DFT results

Task: estimate the r2SCAN+U result for Pb$_{2}$MnReO$_{6}$ [I4mm, tetragonal].
Answer: volume per atom 13.9 Å³/atom

Q: What does r2SCAN+rVV10 give for Ho$_{2}$PdO$_{4}$ [Cmce, orthorhombic]?
A: The volume per atom is 12.8 Å³/atom.